Q: What does PBEsol give for Cu7AuIn4 in P2/m?
A: The average volume per atom is 15.0 Å³ per atom.